Relaxed structures from a DFT study of these cases:
- the reaction La(tfac)2* + Cl* + Htfac(g) → La(tfac)3* + HCl(g) (tfac = trifluoroacetylacetonate) at a top La atom (originally bonded to 8 Cl) on LaCl3(10-10)
- the reaction La(tfac)3* → La vacancy + La(tfac)3(g) (tfac = trifluoroacetylacetonate) at a top La atom (originally bonded to 8 Cl) on LaCl3(10-10)
- the reaction La* + 3 Cl* → La vacancy + LaCl3(g) at a top La atom (originally bonded to 8 Cl) on LaCl3(10-10)
- the reaction La* + 3 Cl* + 3 Htfac(g) → La vacancy + La(tfac)3(g) + 3 HCl(g) (tfac = trifluoroacetylacetonate) at a top La atom (originally bonded to 8 Cl) on LaCl3(10-10)
- the etch reaction LaCl3(s) + 3 Htfac(g) → La(tfac)3(g) + 3 HCl(g) (tfac = trifluoroacetylacetonate) of bulk LaCl3 (P63/m)
- a top La atom (originally bonded to 8 Cl) carrying 2 tfac (the surface has 2 Cl fewer; tfac = trifluoroacetylacetonate) on LaCl3(10-10)
- a top La atom (originally bonded to 8 Cl) carrying 3 tfac (the surface has 3 Cl fewer; tfac = trifluoroacetylacetonate) on LaCl3(10-10)

They can include metastable forms and reference structures, such as a clean host or a free molecule. Learned potentials proposed many of the starting structures, and made any amorphous part.

A slab (C15Cl69F9H12La24O6), relaxed in r2SCAN+rVV10 with the first 24 atoms held:
135
Lattice="14.9225 0 0 7.4612 13.1115 0 0 0 32.5" pbc="T T F"
Cl 4.605 1.092 6.001
Cl 12.065 1.092 6
Cl 4.604 5.463 6
Cl 12.065 5.463 6
Cl 12.065 9.834 6
Cl 19.526 9.833 6.001
Cl 1.692 1.092 7.381
Cl 9.152 1.092 7.381
Cl 9.153 5.463 7.381
Cl 16.614 5.463 7.381
Cl 9.153 9.833 7.381
Cl 16.614 9.833 7.381
La 3.735 3.277 7.649
La 11.196 3.277 7.649
La 11.196 7.648 7.649
La 18.657 7.647 7.649
La 11.196 12.018 7.649
La 18.657 12.018 7.649
Cl 6.613 3.278 7.957
Cl 14.074 3.277 7.956
Cl 6.613 7.648 7.957
Cl 14.074 7.648 7.956
Cl 14.074 12.018 7.957
Cl 21.535 12.018 7.956
Cl 4.5 1.091 9.487
Cl 11.954 1.096 9.477
Cl 4.499 5.457 9.485
Cl 11.957 5.466 9.48
Cl 11.965 9.835 9.493
Cl 19.419 9.829 9.486
La 14.88 1.089 9.747
La 7.442 1.096 9.778
La 7.435 5.456 9.78
La 14.884 5.469 9.754
La 7.419 9.83 9.774
La 14.892 9.836 9.785
Cl 1.927 3.28 9.965
Cl 9.408 3.281 9.967
Cl 9.395 7.649 9.975
Cl 16.852 7.649 9.966
Cl 9.384 12.011 9.961
Cl 16.868 12.017 9.973
Cl 6.316 3.267 11.394
Cl 13.732 3.282 11.363
Cl 6.287 7.628 11.381
Cl 13.733 7.622 11.412
Cl 13.795 12.041 11.389
Cl 21.162 12.047 11.39
Cl 1.175 1.065 12.412
Cl 16.091 5.48 12.446
Cl 8.697 1.123 12.498
Cl 8.663 5.441 12.501
Cl 16.116 9.812 12.482
Cl 8.591 9.851 12.462
Cl 13.006 9.896 13.828
Cl 5.585 1.086 13.882
Cl 5.545 5.423 13.871
Cl 20.412 9.798 13.883
Cl 13.011 1.235 14.038
La 15.048 3.263 13.958
Cl 12.99 5.339 14.047
La 7.542 3.27 14.122
La 7.455 7.646 14.091
La 14.921 7.647 14.116
La 7.411 12.031 14.074
La 15.04 12.022 14.102
Cl 3.016 3.267 14.295
Cl 10.387 12.063 14.308
Cl 17.821 7.574 14.389
Cl 10.393 7.677 14.352
Cl 17.908 12.052 14.451
Cl 10.455 3.265 14.64
Cl 0.872 1.151 15.82
Cl 15.682 5.307 15.915
Cl 8.262 5.478 15.948
Cl 15.759 9.83 15.922
Cl 8.26 9.866 15.865
Cl 8.296 1.091 15.994
La 3.744 1.097 16.148
La 11.148 9.905 16.113
La 3.689 5.432 16.187
La 11.127 5.579 16.324
La 18.671 9.801 16.306
Cl 13.174 7.8 16.403
La 11.213 1.041 16.524
Cl 5.765 3.268 16.499
Cl 5.736 7.548 16.467
Cl 13.213 12.022 16.465
Cl 20.682 11.994 16.457
O 13.161 2.311 17.254
O 17.709 11.77 17.52
O 10.368 3.238 17.741
Cl 17.635 7.438 17.834
Cl 10.274 12.092 17.815
Cl 2.837 3.203 17.856
O 12.652 5.057 17.895
Cl 10.252 7.875 17.86
H 14.283 0.262 18.316
C 13.905 2.385 18.273
H 15.187 12.164 18.363
O 19.572 9.892 18.488
H 8.786 5.105 18.563
C 17.202 11.633 18.696
H 8.733 0.404 18.818
C 14.555 1.166 18.847
H 15.64 1.299 18.814
C 13.515 4.781 18.793
O 11.394 0.791 18.879
C 10.14 3.489 18.971
C 14.164 3.592 18.982
C 16.004 12.461 19.026
F 14.395 6.95 19.154
C 9.516 4.805 19.316
H 10.296 5.573 19.369
C 18.915 10.083 19.542
C 17.715 10.777 19.678
H 14.863 3.531 19.803
C 13.779 5.936 19.768
H 14.29 1.071 19.903
C 11.119 1.426 19.932
C 10.485 2.649 20.048
H 15.695 12.346 20.061
F 12.606 6.396 20.246
H 9.037 4.785 20.292
F 4.833 8.168 20.64
H 17.24 10.78 20.646
F 14.529 5.574 20.816
C 19.583 9.487 20.792
H 10.288 3.015 21.045
F 5.866 10.043 20.969
F 19.831 12.848 21.054
C 11.489 0.716 21.25
F 10.384 0.177 21.806
F 18.869 9.683 21.91
F 12.01 1.572 22.143

A slab (C15Cl69F9H12La24O6), relaxed in r2SCAN+rVV10 with the first 24 atoms held:
135
Lattice="14.9225 0 0 7.4612 13.1115 0 0 0 32.5" pbc="T T F"
Cl 4.605 1.092 6.001
Cl 12.065 1.092 6
Cl 4.604 5.463 6
Cl 12.065 5.463 6
Cl 12.065 9.834 6
Cl 19.526 9.833 6.001
Cl 1.692 1.092 7.381
Cl 9.152 1.092 7.381
Cl 9.153 5.463 7.381
Cl 16.614 5.463 7.381
Cl 9.153 9.833 7.381
Cl 16.614 9.833 7.381
La 3.735 3.277 7.649
La 11.196 3.277 7.649
La 11.196 7.648 7.649
La 18.657 7.647 7.649
La 11.196 12.018 7.649
La 18.657 12.018 7.649
Cl 6.613 3.278 7.957
Cl 14.074 3.277 7.956
Cl 6.613 7.648 7.957
Cl 14.074 7.648 7.956
Cl 14.074 12.018 7.957
Cl 21.535 12.018 7.956
Cl 4.5 1.092 9.488
Cl 11.952 1.096 9.476
Cl 4.499 5.457 9.485
Cl 11.957 5.467 9.48
Cl 11.965 9.835 9.492
Cl 19.419 9.828 9.486
La 14.877 1.087 9.749
La 7.443 1.097 9.777
La 7.437 5.458 9.779
La 14.883 5.468 9.755
La 7.417 9.831 9.776
La 14.893 9.835 9.783
Cl 1.925 3.279 9.968
Cl 9.41 3.285 9.965
Cl 16.852 7.647 9.967
Cl 9.395 7.651 9.977
Cl 9.383 12.011 9.963
Cl 16.869 12.014 9.97
Cl 6.322 3.273 11.388
Cl 13.724 3.28 11.365
Cl 6.285 7.628 11.384
Cl 13.736 7.625 11.41
Cl 13.794 12.037 11.383
Cl 21.155 12.046 11.394
Cl 1.16 1.063 12.415
Cl 8.707 1.118 12.484
Cl 8.672 5.445 12.505
Cl 16.084 5.48 12.45
Cl 16.122 9.814 12.485
Cl 8.576 9.851 12.469
Cl 5.572 1.095 13.848
Cl 13.002 9.887 13.823
Cl 5.546 5.423 13.866
Cl 20.4 9.799 13.902
La 15.029 3.258 13.961
Cl 12.982 5.348 14.041
Cl 12.997 1.228 14.071
La 7.551 3.268 14.113
La 7.451 7.645 14.094
La 14.92 7.651 14.114
La 7.393 12.033 14.088
La 15.03 12.023 14.094
Cl 3.005 3.271 14.287
Cl 10.373 12.052 14.301
Cl 17.818 7.58 14.405
Cl 10.389 7.686 14.359
Cl 17.9 12.051 14.522
Cl 10.462 3.266 14.69
Cl 0.882 1.149 15.805
Cl 8.273 1.09 15.919
Cl 15.674 5.308 15.914
Cl 15.757 9.83 15.935
Cl 8.255 9.862 15.875
Cl 8.268 5.482 15.962
La 3.757 1.093 16.126
La 11.147 9.914 16.117
La 3.686 5.423 16.176
La 11.132 5.599 16.32
La 18.661 9.8 16.324
Cl 13.171 7.797 16.398
Cl 13.193 12.028 16.426
Cl 5.766 3.271 16.484
Cl 5.727 7.535 16.466
Cl 20.678 11.992 16.496
La 11.186 1.04 16.627
O 13.177 2.36 17.241
O 17.736 11.776 17.636
O 10.367 3.137 17.817
Cl 10.27 12.101 17.811
Cl 2.848 3.203 17.851
Cl 17.636 7.419 17.864
Cl 10.252 7.875 17.88
O 12.59 5.08 17.958
C 13.947 2.445 18.238
H 14.352 0.325 18.286
O 19.603 9.828 18.491
H 8.737 4.914 18.628
F 8.824 0.623 18.745
H 0.798 1.387 18.691
C 14.642 1.239 18.79
C 13.493 4.815 18.82
C 17.396 11.636 18.87
F 15.062 11.954 18.893
O 11.596 0.793 18.969
C 10.221 3.433 19.049
C 14.198 3.652 18.953
F 14.062 7.076 19.263
C 16.21 12.507 19.301
C 9.505 4.708 19.373
H 10.221 5.538 19.376
C 19.097 10.018 19.621
H 14.924 3.597 19.751
C 13.705 5.931 19.849
C 17.93 10.807 19.824
H 14.445 1.158 19.861
C 11.398 1.478 20.007
C 10.726 2.681 20.125
H 9.058 4.68 20.365
F 12.542 6.152 20.501
H 5.784 8.959 20.523
F 16.133 12.682 20.627
F 14.632 5.634 20.769
C 19.749 9.387 20.807
H 17.522 10.857 20.822
H 10.597 3.086 21.119
F 20.062 12.847 21.109
H 19.093 8.591 21.174
C 11.967 0.892 21.316
H 19.872 10.106 21.618
F 12.847 1.746 21.874
F 10.995 0.674 22.217

A slab (C15Cl69F9H12La24O6), relaxed in r2SCAN+rVV10 with the first 24 atoms held:
135
Lattice="14.9225 0 0 7.4612 13.1115 0 0 0 32.5" pbc="T T F"
Cl 4.605 1.092 6.001
Cl 12.065 1.092 6
Cl 4.604 5.463 6
Cl 12.065 5.463 6
Cl 12.065 9.834 6
Cl 19.526 9.833 6.001
Cl 1.692 1.092 7.381
Cl 9.152 1.092 7.381
Cl 9.153 5.463 7.381
Cl 16.614 5.463 7.381
Cl 9.153 9.833 7.381
Cl 16.614 9.833 7.381
La 3.735 3.277 7.649
La 11.196 3.277 7.649
La 11.196 7.648 7.649
La 18.657 7.647 7.649
La 11.196 12.018 7.649
La 18.657 12.018 7.649
Cl 6.613 3.278 7.957
Cl 14.074 3.277 7.956
Cl 6.613 7.648 7.957
Cl 14.074 7.648 7.956
Cl 14.074 12.018 7.957
Cl 21.535 12.018 7.956
Cl 4.503 1.095 9.486
Cl 11.951 1.093 9.473
Cl 4.502 5.453 9.486
Cl 11.954 5.467 9.478
Cl 11.964 9.839 9.494
Cl 19.418 9.828 9.487
La 14.874 1.091 9.749
La 7.447 1.101 9.782
La 7.442 5.449 9.781
La 14.881 5.466 9.757
La 7.42 9.834 9.77
La 14.889 9.836 9.781
Cl 1.923 3.277 9.968
Cl 9.415 3.275 9.965
Cl 9.396 7.65 9.976
Cl 16.85 7.647 9.968
Cl 9.382 12.02 9.964
Cl 16.867 12.019 9.979
Cl 6.336 3.26 11.398
Cl 13.708 3.28 11.361
Cl 6.291 7.62 11.368
Cl 13.724 7.626 11.403
Cl 21.151 12.048 11.386
Cl 13.79 12.055 11.387
Cl 1.133 1.081 12.429
Cl 16.068 5.467 12.448
Cl 8.716 1.135 12.536
Cl 8.694 5.418 12.502
Cl 16.098 9.81 12.478
Cl 8.586 9.869 12.454
Cl 5.534 5.403 13.834
Cl 12.992 9.902 13.815
Cl 5.572 1.11 13.898
Cl 20.399 9.783 13.861
La 14.974 3.261 13.98
Cl 12.963 5.363 14.044
Cl 12.955 1.216 14.071
La 7.461 7.649 14.057
La 14.9 7.64 14.105
La 7.383 12.046 14.078
La 15.006 12.022 14.091
La 7.555 3.274 14.158
Cl 2.974 3.243 14.289
Cl 10.351 12.112 14.308
Cl 17.815 7.576 14.373
Cl 10.401 7.721 14.367
Cl 17.888 11.994 14.463
Cl 10.428 3.224 14.99
Cl 0.796 1.183 15.887
Cl 15.696 5.33 15.879
Cl 8.229 5.554 15.877
Cl 15.775 9.828 15.92
Cl 8.25 9.859 15.852
Cl 8.232 1.013 16.026
La 3.697 5.404 16.137
La 11.134 9.956 16.1
La 3.691 1.119 16.169
La 18.691 9.741 16.291
La 11.124 5.707 16.425
Cl 5.722 7.53 16.45
Cl 13.21 7.872 16.449
Cl 20.687 11.92 16.443
Cl 13.177 12.027 16.448
Cl 5.766 3.279 16.512
La 11.109 0.81 16.623
O 12.906 2.106 17.413
O 12.931 4.89 17.598
O 17.76 11.714 17.614
Cl 17.63 7.38 17.837
Cl 10.258 12.106 17.817
Cl 2.824 3.252 17.855
Cl 10.331 8.025 17.971
O 10.009 4.607 18.175
H 15.095 11.525 18.288
C 13.5 2.249 18.522
O 19.643 9.822 18.48
C 13.686 4.704 18.597
H 7.838 6.021 18.641
H 15.026 6.332 18.615
O 10.331 1.721 18.671
C 17.142 11.372 18.7
H 15.827 13.056 18.701
F 14.864 0.345 18.961
C 15.818 11.998 18.961
F 12.71 0.085 19.067
C 13.972 3.415 19.091
C 9.235 4.511 19.169
C 13.728 0.947 19.315
C 14.266 5.9 19.275
H 13.497 6.663 19.409
C 8.365 5.673 19.532
C 18.904 9.843 19.492
C 17.647 10.44 19.609
C 9.826 2.157 19.743
H 8.985 6.508 19.863
H 14.54 3.337 20.006
C 9.203 3.365 19.991
H 15.488 11.861 19.987
H 14.73 5.654 20.227
H 7.65 5.422 20.312
F 5.242 8.049 20.394
H 17.087 10.273 20.516
F 13.756 1.146 20.637
F 10.504 0.076 20.711
C 19.511 9.163 20.731
H 8.688 3.457 20.938
C 9.896 1.231 20.98
F 20.387 10 21.311
F 8.666 0.948 21.454
F 18.585 8.839 21.647
F 10.576 1.826 21.974

A slab (C15Cl69F9H12La24O6), relaxed in r2SCAN+rVV10 with the first 24 atoms held:
135
Lattice="14.9225 0 0 7.4612 13.1115 0 0 0 32.5" pbc="T T F"
Cl 4.605 1.092 6.001
Cl 12.065 1.092 6
Cl 4.604 5.463 6
Cl 12.065 5.463 6
Cl 12.065 9.834 6
Cl 19.526 9.833 6.001
Cl 1.692 1.092 7.381
Cl 9.152 1.092 7.381
Cl 9.153 5.463 7.381
Cl 16.614 5.463 7.381
Cl 9.153 9.833 7.381
Cl 16.614 9.833 7.381
La 3.735 3.277 7.649
La 11.196 3.277 7.649
La 11.196 7.648 7.649
La 18.657 7.647 7.649
La 11.196 12.018 7.649
La 18.657 12.018 7.649
Cl 6.613 3.278 7.957
Cl 14.074 3.277 7.956
Cl 6.613 7.648 7.957
Cl 14.074 7.648 7.956
Cl 14.074 12.018 7.957
Cl 21.535 12.018 7.956
Cl 4.503 1.094 9.485
Cl 11.951 1.093 9.473
Cl 4.502 5.453 9.486
Cl 11.954 5.467 9.478
Cl 11.964 9.839 9.494
Cl 19.418 9.829 9.486
La 14.875 1.091 9.749
La 7.447 1.099 9.782
La 7.442 5.448 9.78
La 14.881 5.467 9.757
La 7.42 9.834 9.77
La 14.889 9.836 9.783
Cl 1.923 3.278 9.968
Cl 9.415 3.274 9.965
Cl 9.396 7.65 9.975
Cl 16.85 7.648 9.968
Cl 9.383 12.02 9.963
Cl 16.867 12.018 9.979
Cl 6.335 3.258 11.398
Cl 13.709 3.279 11.359
Cl 6.29 7.621 11.366
Cl 13.724 7.626 11.405
Cl 21.152 12.047 11.385
Cl 13.79 12.055 11.39
Cl 1.137 1.079 12.427
Cl 16.068 5.468 12.448
Cl 8.714 1.134 12.537
Cl 8.693 5.419 12.497
Cl 16.096 9.811 12.481
Cl 8.588 9.868 12.453
Cl 5.531 5.404 13.83
Cl 12.992 9.902 13.823
Cl 5.572 1.109 13.904
Cl 20.397 9.784 13.861
La 14.977 3.259 13.976
Cl 12.961 5.361 14.044
Cl 12.96 1.212 14.065
La 14.898 7.64 14.109
La 7.458 7.65 14.054
La 7.387 12.043 14.077
La 15.007 12.023 14.099
La 7.554 3.275 14.155
Cl 2.976 3.242 14.288
Cl 10.354 12.105 14.312
Cl 17.811 7.578 14.372
Cl 10.4 7.723 14.371
Cl 17.887 11.993 14.465
Cl 10.429 3.223 14.975
Cl 0.803 1.18 15.875
Cl 15.691 5.325 15.881
Cl 8.224 5.557 15.865
Cl 15.771 9.83 15.927
Cl 8.251 9.854 15.856
Cl 8.237 1.019 16.03
La 3.693 5.404 16.133
La 11.134 9.953 16.111
La 3.692 1.116 16.173
La 18.688 9.742 16.293
La 11.116 5.698 16.417
Cl 5.717 7.528 16.448
Cl 13.208 7.861 16.45
Cl 20.69 11.914 16.442
Cl 5.768 3.284 16.514
Cl 13.178 12.027 16.458
La 11.124 0.815 16.62
O 12.944 2.076 17.409
O 12.909 4.863 17.596
O 17.765 11.724 17.615
Cl 17.62 7.378 17.833
Cl 10.253 12.106 17.823
Cl 2.826 3.25 17.854
Cl 10.344 8.013 17.986
O 9.973 4.562 18.136
H 15.099 11.576 18.322
C 13.538 2.23 18.518
O 19.635 9.814 18.479
C 13.658 4.69 18.602
H 14.957 6.351 18.639
O 10.39 1.708 18.679
H 7.336 5.349 18.67
C 17.151 11.392 18.706
H 15.863 13.097 18.713
F 14.928 0.33 18.87
C 15.84 12.041 18.981
F 12.785 0.066 19.102
C 13.972 3.407 19.094
C 9.178 4.446 19.109
H 8.568 6.502 19.147
C 13.814 0.928 19.295
C 14.202 5.897 19.291
C 8.166 5.515 19.366
H 13.413 6.64 19.421
C 18.892 9.833 19.488
C 17.644 10.447 19.609
C 9.881 2.145 19.751
C 9.215 3.332 19.979
H 14.539 3.34 20.01
H 15.524 11.916 20.013
H 14.664 5.658 20.246
H 7.77 5.473 20.379
F 5.227 8.03 20.377
H 17.083 10.284 20.516
F 13.924 1.119 20.613
F 10.577 0.072 20.724
C 19.483 9.133 20.724
H 8.7 3.426 20.925
C 10.006 1.245 21.001
F 20.344 9.963 21.336
F 8.804 0.995 21.557
F 18.543 8.786 21.616
F 10.758 1.852 21.935
